Relaxed structures from a DFT study of Ta on Mg's site in MgZn7Se8 (F-43m)

They can include metastable forms and reference structures, such as a clean host or a free molecule. Learned potentials proposed many of the starting structures, and made any amorphous part.

A periodic cell (Mg3Se32TaZn28, charge -1, net moment 2 μB), relaxed in HSE06 with forces of up to 0.17 eV/Å left:
64
Lattice="0 11.4043 0 -11.4043 0 0 0 0 11.4043" pbc="T T T"
Ta -0.259 11.142 0.254
Se -9.989 1.411 1.348
Se -4.271 1.452 1.397
Se -1.414 4.279 1.413
Se -9.949 7.129 1.397
Se -4.263 7.138 1.435
Se -7.122 9.987 1.413
Se -7.165 4.235 1.454
Se -1.668 9.733 1.671
Zn -8.567 0.027 2.804
Zn -11.373 2.834 2.803
Zn -5.69 2.865 2.835
Zn -8.535 5.711 2.835
Zn -2.841 5.705 2.839
Zn -5.695 8.561 2.839
Zn -2.892 0.09 2.892
Zn -11.311 8.508 2.893
Se -7.153 1.459 4.223
Se -9.942 4.248 4.224
Se -1.398 1.452 4.272
Se -4.267 4.284 4.266
Se -7.117 7.134 4.266
Se -1.436 7.138 4.262
Se -9.949 10.002 4.272
Se -4.263 9.965 4.262
Zn -11.394 0.007 5.7
Mg -5.721 0.006 5.719
Zn -8.547 2.854 5.686
Zn -2.837 2.866 5.69
Mg -11.395 5.68 5.719
Zn -5.696 5.705 5.695
Zn -8.535 8.564 5.69
Zn -2.84 8.561 5.694
Se -9.963 1.437 7.11
Se -7.12 4.281 7.119
Se -4.266 7.135 7.116
Se -1.414 9.987 7.12
Se -4.226 1.459 7.152
Se -1.455 4.237 7.164
Se -9.942 7.175 7.152
Se -7.164 9.946 7.164
Zn -8.55 0.021 8.549
Zn -11.38 2.851 8.549
Zn -5.688 2.854 8.546
Zn -8.547 5.712 8.547
Zn -2.836 5.712 8.535
Zn -5.689 8.564 8.536
Zn -2.805 0.028 8.565
Zn -11.373 8.596 8.565
Se -4.226 4.248 9.941
Se -1.398 7.13 9.949
Se -7.153 7.175 9.941
Se -4.271 10.003 9.949
Se -7.111 1.437 9.963
Se -1.35 1.414 9.986
Se -9.964 4.29 9.963
Se -9.987 10.051 9.986
Zn -2.89 8.51 11.313
Zn -5.7 0.006 11.394
Zn -8.552 2.849 11.379
Zn -2.805 2.835 11.371
Zn -11.395 5.7 11.394
Mg -5.721 5.681 11.395
Zn -8.566 8.596 11.371

A periodic cell (Mg3Se32TaZn28, charge +3), relaxed in DD-RSH-CAM:
64
Lattice="0 11.4043 0 -11.4043 0 0 0 0 11.4043" pbc="T T T"
Zn -2.938 2.934 0.107
Zn -8.468 8.464 0.105
Se -10.008 1.393 1.397
Se -4.294 1.417 1.418
Se -7.155 4.247 1.445
Se -1.419 4.293 1.418
Se -9.983 7.108 1.418
Se -7.109 9.981 1.417
Se -1.366 10.035 1.366
Se -4.238 7.163 1.453
Zn -2.939 0.107 2.938
Zn -5.708 2.861 2.857
Zn -0.107 2.934 2.937
Zn -8.54 5.694 2.858
Zn -2.861 5.703 2.86
Zn -11.296 8.464 2.936
Zn -5.699 8.54 2.861
Zn -8.467 11.295 2.936
Se -7.16 1.454 4.239
Se -9.948 4.241 4.238
Se -1.454 7.163 4.238
Se -4.239 9.947 4.239
Se -1.419 1.418 4.292
Se -4.272 4.273 4.271
Se -7.128 7.129 4.271
Se -9.982 9.981 4.291
Mg -5.696 0.002 5.695
Zn -8.541 2.861 5.697
Zn -2.858 2.861 5.707
Mg -11.398 5.707 5.694
Zn -5.699 5.701 5.698
Zn -8.539 8.541 5.707
Zn -2.862 8.539 5.699
Zn -11.402 11.401 5.702
Se -9.98 1.419 7.106
Se -7.125 4.275 7.124
Se -4.273 7.128 7.127
Se -1.419 9.982 7.108
Se -4.24 1.454 7.159
Se -1.445 4.246 7.155
Se -9.947 7.162 7.159
Se -7.155 9.954 7.155
Zn -8.472 0.095 8.47
Zn -11.303 2.93 8.469
Zn -5.698 2.861 8.54
Zn -8.54 5.704 8.539
Zn -2.859 5.694 8.539
Zn -5.708 8.541 8.538
Zn -0.106 8.464 8.467
Zn -2.937 11.295 8.466
Se -4.24 4.241 9.947
Se -7.16 7.162 9.947
Se -7.108 1.42 9.978
Se -1.398 1.392 10.008
Se -9.98 4.293 9.978
Se -1.419 7.108 9.982
Se -10.011 10.005 10.01
Se -4.292 9.98 9.981
Zn -8.469 2.931 11.302
Zn -2.935 8.465 11.295
Ta -11.387 0.012 11.387
Zn -11.402 5.697 11.401
Mg -5.694 5.708 11.397
Zn -5.704 11.4 11.4

A periodic cell (Mg3Se32TaZn28, charge +2, net moment 1 μB), relaxed in DD-RSH-CAM with forces of up to 0.20 eV/Å left:
64
Lattice="0 11.4043 0 -11.4043 0 0 0 0 11.4043" pbc="T T T"
Zn -5.704 11.396 -0.001
Zn -2.918 2.905 0.069
Zn -8.496 8.486 0.066
Se -9.941 1.418 1.413
Se -4.293 1.42 1.426
Se -7.148 4.252 1.448
Se -1.422 4.28 1.421
Se -9.983 7.112 1.421
Se -7.112 9.97 1.424
Se -1.443 10.001 1.393
Se -4.242 7.153 1.454
Zn -2.908 0.062 2.904
Zn -5.709 2.858 2.861
Zn -0.072 2.899 2.907
Zn -8.545 5.693 2.854
Zn -2.859 5.697 2.859
Zn -11.337 8.495 2.9
Zn -5.698 8.533 2.863
Zn -8.496 11.33 2.907
Se -7.156 1.449 4.248
Se -9.95 4.238 4.24
Se -1.451 7.157 4.239
Se -4.242 9.942 4.244
Se -1.421 1.415 4.284
Se -4.271 4.27 4.274
Se -7.128 7.12 4.274
Se -9.983 9.974 4.283
Zn -8.549 2.85 5.7
Zn -2.855 2.852 5.705
Mg -11.399 5.703 5.695
Zn -5.701 5.694 5.699
Zn -8.543 8.539 5.702
Zn -2.859 8.537 5.7
Mg -5.693 11.399 5.692
Zn 0 11.394 5.703
Se -9.982 1.416 7.117
Se -7.13 4.272 7.123
Se -4.272 7.12 7.123
Se -7.148 9.947 7.145
Se -1.421 9.974 7.117
Se -4.247 1.45 7.151
Se -1.445 4.243 7.154
Se -9.949 7.157 7.158
Zn -8.49 0.057 8.49
Zn -11.341 2.896 8.499
Zn -5.701 2.856 8.54
Zn -8.545 5.697 8.543
Zn -2.857 5.692 8.542
Zn -5.707 8.534 8.537
Zn -0.07 8.491 8.5
Zn -2.914 11.328 8.495
Se -4.249 4.247 9.945
Se -7.155 7.148 9.946
Se -7.11 1.421 9.973
Se -1.47 1.413 9.988
Se -9.981 4.28 9.977
Se -1.421 7.111 9.979
Se -9.943 9.981 9.985
Se -4.293 9.969 9.976
Zn -8.488 2.906 11.337
Zn -2.905 8.492 11.336
Ta -11.392 0.012 11.389
Mg -5.694 5.707 11.401
Zn 0 5.694 11.403

A periodic cell (Mg3Se32TaZn28, charge +1, net moment 2 μB), relaxed in DD-RSH-CAM with forces of up to 0.13 eV/Å left:
64
Lattice="0 11.4043 0 -11.4043 0 0 0 0 11.4043" pbc="T T T"
Zn -2.884 2.879 0.032
Zn -8.523 8.518 0.031
Se -4.28 1.422 1.422
Se -7.146 4.256 1.447
Se -1.423 4.278 1.422
Se -9.979 7.121 1.421
Se -7.123 9.978 1.421
Se -1.446 9.956 1.444
Se -9.942 1.459 1.457
Se -4.247 7.155 1.451
Zn -2.879 0.03 2.877
Zn -5.703 2.853 2.851
Zn -0.033 2.879 2.883
Zn -8.548 5.699 2.852
Zn -2.853 5.7 2.852
Zn -11.371 8.523 2.876
Zn -5.702 8.547 2.853
Zn -8.522 11.368 2.881
Se -7.151 1.452 4.249
Se -9.949 4.251 4.249
Se -1.452 7.155 4.246
Se -4.247 9.948 4.246
Se -1.423 1.422 4.279
Se -4.272 4.274 4.271
Se -7.126 7.128 4.272
Se -9.979 9.977 4.278
Zn -8.549 2.852 5.702
Zn -2.852 2.853 5.702
Mg -11.401 5.708 5.694
Zn -5.7 5.7 5.699
Zn -8.548 8.548 5.702
Zn -2.854 8.547 5.701
Mg -5.695 11.403 5.695
Zn 0.001 11.4 5.701
Se -9.977 1.423 7.12
Se -7.126 4.274 7.125
Se -1.448 4.256 7.145
Se -4.273 7.128 7.125
Se -7.146 9.952 7.145
Se -1.422 9.978 7.122
Se -4.25 1.452 7.15
Se -9.949 7.152 7.15
Zn -8.519 0.028 8.518
Zn -11.372 2.882 8.517
Zn -5.702 2.852 8.549
Zn -8.549 5.699 8.548
Zn -2.853 5.699 8.547
Zn -5.702 8.548 8.547
Zn -0.032 8.518 8.523
Zn -2.882 11.368 8.521
Se -1.457 1.458 9.942
Se -4.25 4.251 9.948
Se -7.151 7.152 9.948
Se -9.944 9.945 9.943
Se -7.121 1.423 9.976
Se -9.977 4.279 9.976
Se -1.422 7.121 9.978
Se -4.279 9.978 9.977
Ta -11.394 0.009 11.394
Zn -8.517 2.882 11.371
Mg -5.695 5.708 11.4
Zn 0 5.698 11.402
Zn -2.877 8.523 11.37
Zn -5.703 11.4 11.402

A periodic cell (Mg3Se32TaZn28, net moment 3 μB), relaxed in DD-RSH-CAM:
64
Lattice="0 11.4043 0 -11.4043 0 0 0 0 11.4043" pbc="T T T"
Ta -0.21 11.192 0.208
Se -9.977 1.423 1.352
Se -4.265 1.443 1.401
Se -7.155 4.246 1.439
Se -1.415 4.279 1.414
Se -9.958 7.136 1.401
Se -4.279 7.122 1.445
Se -7.121 9.985 1.414
Se -1.645 9.757 1.645
Zn -8.561 0.027 2.809
Zn -11.374 2.839 2.809
Zn -5.695 2.858 2.836
Zn -8.544 5.706 2.836
Zn -2.842 5.698 2.842
Zn -5.702 8.558 2.843
Zn -2.915 0.065 2.915
Zn -11.337 8.487 2.913
Se -7.148 1.453 4.229
Se -9.948 4.253 4.229
Se -1.402 1.443 4.265
Se -4.268 4.277 4.267
Se -7.124 7.132 4.267
Se -1.445 7.122 4.278
Se -9.957 9.998 4.264
Se -4.28 9.956 4.279
Zn -11.398 0.002 5.698
Mg -5.716 0.016 5.715
Zn -8.541 2.86 5.68
Zn -2.837 2.858 5.695
Mg -11.385 5.686 5.714
Zn -5.696 5.705 5.695
Zn -8.542 8.563 5.694
Zn -2.844 8.558 5.701
Se -9.962 1.438 7.102
Se -4.23 1.454 7.147
Se -7.118 4.283 7.117
Se -4.268 7.132 7.123
Se -9.947 7.171 7.147
Se -1.415 9.985 7.12
Se -1.44 4.247 7.154
Se -7.155 9.961 7.154
Zn -8.546 0.029 8.545
Zn -11.372 2.855 8.544
Zn -5.682 2.86 8.541
Zn -8.541 5.719 8.54
Zn -2.837 5.707 8.543
Zn -5.694 8.564 8.541
Zn -2.81 0.027 8.56
Zn -11.374 8.591 8.561
Se -4.23 4.253 9.947
Se -7.148 7.171 9.946
Se -7.103 1.438 9.962
Se -1.353 1.423 9.976
Se -9.963 4.297 9.962
Se -1.402 7.136 9.957
Se -9.978 10.049 9.977
Se -4.264 9.998 9.957
Zn -2.913 8.487 11.337
Zn -5.699 0.002 11.397
Zn -2.81 2.839 11.372
Zn -8.546 2.854 11.371
Zn -11.398 5.703 11.397
Mg -5.716 5.686 11.384
Zn -8.562 8.591 11.372

A periodic cell (Mg3Se32TaZn28, charge -1), relaxed in DD-RSH-CAM:
64
Lattice="0 11.4043 0 -11.4043 0 0 0 0 11.4043" pbc="T T T"
Zn -8.547 2.855 0.007
Mg -5.705 5.707 0
Ta -0.028 11.388 0.028
Se -9.967 1.444 1.41
Se -4.263 1.442 1.411
Se -1.417 4.289 1.419
Se -9.962 7.14 1.41
Se -7.119 9.991 1.418
Se -7.142 4.262 1.46
Se -4.257 7.15 1.452
Se -1.469 9.935 1.462
Zn -8.547 0.047 2.826
Zn -5.69 2.846 2.844
Zn -11.358 2.867 2.828
Zn -8.554 5.715 2.844
Zn -2.839 5.703 2.84
Zn -11.399 8.549 2.848
Zn -5.702 8.572 2.838
Zn -2.852 0.005 2.851
Se -1.409 1.442 4.259
Se -7.136 1.463 4.261
Se -9.942 4.275 4.264
Se -4.266 4.284 4.266
Se -7.117 7.138 4.266
Se -1.452 7.153 4.256
Se -9.964 9.993 4.258
Se -4.255 9.959 4.257
Zn -11.397 0.006 5.691
Mg -5.704 0.003 5.704
Zn -2.841 2.845 5.686
Zn -8.55 2.857 5.706
Zn -5.693 5.709 5.692
Mg -0.002 5.708 5.704
Zn -8.558 8.561 5.684
Zn -2.835 8.573 5.706
Se -9.971 1.431 7.121
Se -4.259 1.462 7.134
Se -7.119 4.289 7.119
Se -1.458 4.259 7.141
Se -4.266 7.138 7.117
Se -9.945 7.15 7.135
Se -7.146 9.944 7.142
Se -1.416 9.992 7.123
Zn -2.83 0.044 8.549
Zn -5.702 2.858 8.548
Zn -8.552 5.706 8.548
Zn -0.011 2.851 8.551
Zn -2.842 5.714 8.553
Zn -11.36 8.582 8.55
Zn -5.69 8.559 8.553
Zn -8.551 11.391 8.554
Se -4.262 4.276 9.942
Se -7.136 7.147 9.943
Se -7.117 1.433 9.969
Se -1.416 1.442 9.971
Se -9.97 4.284 9.968
Se -1.41 7.139 9.961
Se -9.97 9.999 9.975
Se -4.264 9.99 9.962
Zn -5.692 0.006 11.397
Zn -2.83 2.868 11.363
Zn -11.396 5.709 11.397
Zn -2.854 8.546 11.395
Zn -8.545 8.581 11.363

A periodic cell (Mg3Se32TaZn28, charge -1, net moment 4 μB), relaxed in DD-RSH-CAM with forces of up to 0.14 eV/Å left:
64
Lattice="0 11.4043 0 -11.4043 0 0 0 0 11.4043" pbc="T T T"
Ta -0.376 11.365 0.39
Se -9.94 1.493 1.392
Se -4.288 1.463 1.379
Se -1.416 4.295 1.414
Se -9.914 7.095 1.404
Se -4.319 7.101 1.445
Se -7.118 9.988 1.406
Se -7.139 4.246 1.455
Se -1.596 9.508 1.579
Zn -2.567 0.131 2.579
Zn -8.542 0.049 2.796
Zn -11.381 2.845 2.815
Zn -5.685 2.844 2.846
Zn -2.838 5.716 2.834
Zn -8.502 5.708 2.862
Zn -11.302 8.419 2.926
Zn -5.64 8.625 2.861
Se -9.956 10.006 4.245
Se -4.158 10.082 4.155
Se -7.138 1.451 4.257
Se -1.377 1.47 4.293
Se -9.93 4.277 4.256
Se -4.262 4.281 4.268
Se -1.449 7.106 4.312
Se -7.095 7.183 4.269
Zn -2.863 8.628 5.637
Zn -11.388 0.018 5.701
Zn -2.846 2.841 5.694
Zn -8.541 2.857 5.696
Mg -11.376 5.69 5.745
Zn -5.685 5.728 5.682
Zn -8.533 8.593 5.695
Mg -5.673 11.379 5.681
Se -9.955 1.43 7.133
Se -1.451 4.241 7.143
Se -7.112 4.303 7.11
Se -4.269 7.18 7.088
Se -1.404 9.99 7.118
Se -4.244 1.441 7.151
Se -9.948 7.204 7.151
Se -7.174 10.003 7.167
Zn -11.377 2.867 8.545
Zn -5.693 2.854 8.533
Zn -8.536 5.746 8.526
Zn -2.863 5.704 8.495
Zn -5.703 8.591 8.523
Zn -2.788 0.034 8.561
Zn -11.374 8.619 8.597
Zn -8.638 11.387 8.639
Se -4.256 4.274 9.927
Se -1.405 7.087 9.907
Se -7.157 7.2 9.94
Se -7.125 1.432 9.951
Se -1.391 1.485 9.961
Se -9.95 4.308 9.951
Se -4.255 9.994 9.953
Se -10.103 10.065 10.104
Zn -2.931 8.403 11.286
Zn -5.699 0.015 11.388
Zn -8.532 2.875 11.371
Zn -2.822 2.851 11.383
Zn -11.395 5.705 11.397
Mg -5.748 5.688 11.368
Zn -8.594 8.615 11.37

A periodic cell (Mg3Se32TaZn28, charge -2, net moment 1 μB), relaxed in DD-RSH-CAM with forces of up to 0.13 eV/Å left:
64
Lattice="0 11.4043 0 -11.4043 0 0 0 0 11.4043" pbc="T T T"
Mg -5.846 5.741 0.091
Zn -2.845 8.603 0.066
Zn -3.023 3.099 0.207
Se -1.329 10.117 1.301
Se -7.269 4.146 1.351
Se -9.947 7.191 1.433
Se -7.091 10.015 1.416
Se -10.112 1.267 1.535
Se -4.315 1.47 1.49
Se -1.383 4.367 1.485
Se -4.244 7.149 1.472
Zn -2.769 0.03 2.808
Zn -5.776 2.984 2.835
Zn -8.483 5.659 2.767
Zn -5.679 8.585 2.85
Zn -11.39 8.659 2.787
Zn -8.514 0.007 2.861
Zn -11.401 2.839 2.883
Zn -2.845 5.739 2.913
Se -7.13 1.482 4.247
Se -9.949 4.296 4.231
Se -7.099 7.122 4.238
Se -1.403 7.206 4.217
Se -4.215 9.998 4.216
Se -1.455 1.468 4.318
Se -4.242 4.277 4.311
Se -9.937 9.981 4.275
Zn -11.392 0.016 5.665
Mg -5.619 0.098 5.714
Zn -8.547 2.885 5.667
Zn -5.682 5.712 5.694
Mg -0.035 5.688 5.715
Zn -8.521 8.537 5.668
Zn -2.863 8.542 5.662
Zn -2.886 2.844 5.862
Se -9.907 1.391 7.049
Se -1.341 9.881 7.02
Se -7.1 4.284 7.114
Se -9.897 7.123 7.109
Se -4.225 7.104 7.126
Se -7.07 9.92 7.072
Se -1.336 4.185 7.234
Se -4.179 1.366 7.262
Zn -5.648 2.823 8.508
Zn -8.479 5.737 8.548
Zn -11.287 8.543 8.533
Zn -5.644 8.554 8.541
Zn -8.489 11.329 8.494
Zn -2.773 5.652 8.566
Zn -11.134 2.619 8.826
Zn -1.996 10.66 9.249
Se -1.946 1.859 9.783
Se -7.131 1.415 9.931
Se -9.899 4.444 10.013
Se -4.358 4.388 9.981
Se -1.419 7.197 9.973
Se -7.158 7.25 9.954
Se -4.283 9.967 9.996
Se -10.011 10.072 9.977
Zn -9.389 2.06 10.718
Ta -0.326 0.52 10.907
Zn -5.683 0.058 11.38
Zn -11.382 5.783 11.399
Zn -8.592 8.662 11.383

A periodic cell (Mg3Se32TaZn28, charge -3), relaxed in DD-RSH-CAM:
64
Lattice="0 11.4043 0 -11.4043 0 0 0 0 11.4043" pbc="T T T"
Zn -2.852 8.572 0.054
Zn -2.132 2.187 0.776
Se -7.291 4.171 1.321
Se -1.387 10.117 1.28
Se -4.295 7.147 1.444
Se -9.971 7.194 1.405
Se -7.113 10.018 1.402
Se -4.361 1.438 1.513
Se -1.366 4.411 1.533
Se -10.17 1.292 1.563
Zn -8.497 5.685 2.74
Zn -0.018 8.681 2.732
Zn -8.538 0.024 2.828
Zn -5.781 3.01 2.785
Zn -5.702 8.585 2.833
Zn -2.827 11.377 2.821
Zn -11.357 2.926 2.932
Zn -2.888 5.755 2.886
Se -7.152 1.511 4.205
Se -7.132 7.144 4.231
Se -1.448 7.26 4.181
Se -9.97 9.994 4.247
Se -1.474 1.481 4.28
Se -4.284 4.301 4.286
Se -9.916 4.363 4.283
Se -4.266 9.976 4.254
Zn -0.029 0.03 5.646
Mg -5.671 0.125 5.695
Zn -8.513 2.918 5.669
Zn -5.706 5.738 5.683
Mg -0.073 5.77 5.692
Zn -8.56 8.562 5.659
Zn -2.879 8.554 5.688
Zn -2.894 2.878 5.833
Se -9.866 1.368 6.984
Se -1.368 9.915 7.042
Se -7.097 4.309 7.125
Se -4.254 7.115 7.122
Se -9.933 7.177 7.125
Se -7.104 9.938 7.069
Se -4.22 1.399 7.216
Se -1.37 4.255 7.151
Zn -8.497 5.769 8.529
Zn -5.673 8.561 8.518
Zn -8.509 11.336 8.524
Zn -5.588 2.906 8.552
Zn -2.858 5.584 8.563
Zn -11.335 8.577 8.586
Zn -10.923 2.465 8.898
Zn -2.08 10.741 9.258
Se -1.866 1.958 9.562
Se -7.124 1.424 9.921
Se -7.158 7.249 9.947
Se -4.245 4.265 10.043
Se -9.898 4.461 9.989
Se -1.454 7.17 9.951
Se -4.313 9.955 9.995
Se -10.041 10.104 10.018
Zn -9.309 2.11 10.85
Ta -0.421 0.631 10.881
Zn -5.686 0.065 11.374
Mg -5.785 5.659 11.388
Zn -0.01 5.759 11.373
Zn -8.603 8.653 11.37

A periodic cell (Mg3Se32TaZn28, charge -1, net moment 2 μB), relaxed in DD-RSH-CAM:
64
Lattice="0 11.4043 0 -11.4043 0 0 0 0 11.4043" pbc="T T T"
Ta -0.403 10.998 0.4
Se -10.056 1.345 1.313
Se -4.291 1.483 1.385
Se -7.18 4.221 1.426
Se -1.41 4.284 1.409
Se -9.918 7.11 1.385
Se -4.267 7.134 1.389
Se -7.117 9.991 1.409
Se -1.793 9.608 1.795
Zn -8.587 0.044 2.773
Zn -11.357 2.814 2.773
Zn -5.7 2.88 2.832
Zn -8.521 5.701 2.832
Zn -2.826 5.738 2.824
Zn -5.663 8.574 2.824
Zn -2.865 0.159 2.866
Zn -11.242 8.535 2.866
Se -7.147 1.456 4.219
Se -9.945 4.253 4.219
Se -1.386 1.484 4.291
Se -4.254 4.299 4.253
Se -7.102 7.147 4.253
Se -1.391 7.133 4.267
Se -9.917 10.015 4.291
Se -4.268 10.009 4.267
Zn -11.391 0.01 5.703
Mg -5.73 0.018 5.729
Zn -8.539 2.862 5.671
Zn -2.834 2.88 5.7
Mg -11.383 5.671 5.729
Zn -5.686 5.715 5.685
Zn -8.521 8.567 5.7
Zn -2.826 8.575 5.663
Se -9.954 1.447 7.105
Se -4.22 1.456 7.146
Se -7.11 4.29 7.109
Se -4.255 7.146 7.102
Se -9.945 7.181 7.146
Se -1.41 9.991 7.116
Se -1.427 4.221 7.179
Se -7.18 9.974 7.179
Zn -5.673 2.862 8.538
Zn -8.539 5.728 8.537
Zn -2.834 5.7 8.521
Zn -5.701 8.567 8.52
Zn -8.597 0.015 8.596
Zn -2.775 0.044 8.586
Zn -11.386 2.804 8.597
Zn -11.357 8.626 8.586
Se -4.22 4.253 9.944
Se -1.386 7.109 9.917
Se -7.148 7.18 9.944
Se -4.292 10.015 9.917
Se -7.106 1.446 9.954
Se -9.955 4.295 9.954
Se -1.315 1.346 10.054
Se -10.055 10.085 10.054
Zn -2.862 8.539 11.241
Zn -5.704 0.01 11.39
Zn -8.598 2.803 11.385
Zn -2.775 2.814 11.356
Zn -11.391 5.697 11.39
Mg -5.729 5.671 11.383
Zn -8.587 8.626 11.356

A periodic cell (Mg3Se32TaZn28, charge -2, net moment 3 μB), relaxed in DD-RSH-CAM:
64
Lattice="0 11.4043 0 -11.4043 0 0 0 0 11.4043" pbc="T T T"
Zn -5.694 0.027 0.021
Zn -8.539 8.561 0.012
Zn -2.802 8.617 0.028
Zn -2.954 2.944 0.077
Mg -5.782 5.691 0.088
Se -7.267 4.148 1.343
Se -1.347 10.111 1.311
Se -1.394 4.295 1.438
Se -9.965 7.163 1.447
Se -4.222 7.164 1.44
Se -4.306 1.456 1.476
Se -7.098 9.983 1.456
Se -9.963 1.343 1.665
Zn -2.789 0.019 2.794
Zn -5.766 2.971 2.807
Zn -8.492 5.65 2.773
Zn -0.007 8.65 2.766
Zn -11.382 2.866 2.908
Zn -2.821 5.729 2.861
Zn -5.659 8.551 2.859
Zn -8.485 11.371 2.958
Se -7.111 7.121 4.247
Se -1.41 7.206 4.219
Se -4.194 9.973 4.228
Se -7.105 1.506 4.27
Se -1.458 1.456 4.298
Se -9.951 4.331 4.27
Se -4.257 4.306 4.268
Se -9.981 9.951 4.298
Mg -5.676 0.013 5.658
Zn -0.014 0.013 5.677
Zn -8.541 2.91 5.682
Zn -5.675 5.727 5.693
Mg -0.055 5.713 5.749
Zn -8.549 8.521 5.686
Zn -2.81 8.564 5.699
Zn -2.805 2.949 5.769
Se -9.893 1.374 7.015
Se -4.289 1.488 7.099
Se -7.111 4.323 7.128
Se -4.223 7.128 7.119
Se -9.968 7.197 7.149
Se -7.085 9.907 7.09
Se -1.337 4.188 7.222
Se -1.413 9.997 7.151
Zn -2.758 5.654 8.507
Zn -5.668 8.528 8.546
Zn -8.496 11.362 8.505
Zn -2.973 11.351 8.506
Zn -5.678 2.898 8.572
Zn -8.541 5.77 8.551
Zn -11.361 8.603 8.625
Zn -10.927 2.264 9.071
Se -1.814 1.619 9.797
Se -7.06 1.395 9.93
Se -4.285 4.364 9.968
Se -9.948 4.451 9.966
Se -7.115 7.184 9.963
Se -1.436 7.171 9.983
Se -9.897 10.002 10.004
Se -4.304 9.958 10.005
Zn -9.216 2.175 10.884
Ta -0.005 0.397 11.104
Zn -11.384 5.752 11.392

A periodic cell (Mg3Se32TaZn28, charge -1, net moment 4 μB), relaxed in HSE06 with forces of up to 0.10 eV/Å left:
64
Lattice="0 11.4043 0 -11.4043 0 0 0 0 11.4043" pbc="T T T"
Ta -0.373 11.367 0.376
Se -9.958 1.489 1.395
Se -4.292 1.47 1.375
Se -1.418 4.3 1.418
Se -9.913 7.088 1.404
Se -7.117 9.991 1.41
Se -7.146 4.235 1.461
Se -4.308 7.113 1.454
Se -1.58 9.497 1.573
Zn -2.526 0.167 2.527
Zn -8.559 0.038 2.795
Zn -11.378 2.86 2.825
Zn -2.842 5.715 2.842
Zn -5.691 2.843 2.851
Zn -8.499 5.706 2.861
Zn -11.287 8.408 2.925
Zn -5.639 8.629 2.868
Se -4.135 10.081 4.135
Se -7.152 1.45 4.244
Se -1.374 1.469 4.293
Se -9.919 4.273 4.251
Se -4.27 4.282 4.27
Se -1.454 7.116 4.305
Se -7.091 7.174 4.265
Se -9.958 9.994 4.257
Zn -2.869 8.629 5.64
Zn -11.39 0.013 5.705
Zn -2.849 2.843 5.693
Zn -8.538 2.856 5.699
Mg -11.376 5.693 5.744
Zn -5.689 5.726 5.687
Zn -8.528 8.585 5.696
Mg -5.667 11.374 5.669
Se -9.957 1.434 7.126
Se -1.459 4.235 7.147
Se -7.113 4.3 7.113
Se -4.267 7.174 7.091
Se -1.411 9.991 7.118
Se -4.242 1.45 7.154
Se -9.936 7.211 7.163
Se -7.177 9.989 7.175
Zn -11.38 2.866 8.545
Zn -5.7 2.853 8.537
Zn -8.536 5.74 8.533
Zn -2.861 5.705 8.496
Zn -5.699 8.585 8.525
Zn -2.793 0.036 8.564
Zn -11.374 8.623 8.6
Zn -8.632 11.384 8.632
Se -4.253 4.274 9.917
Se -1.403 7.087 9.911
Se -7.167 7.212 9.935
Se -7.125 1.431 9.958
Se -1.394 1.486 9.963
Se -9.952 4.306 9.953
Se -4.258 9.991 9.957
Se -10.107 10.078 10.107
Zn -2.93 8.399 11.284
Zn -5.702 0.012 11.391
Zn -8.54 2.868 11.379
Zn -2.828 2.862 11.377
Zn -11.397 5.702 11.398
Mg -5.747 5.693 11.374
Zn -8.601 8.623 11.375
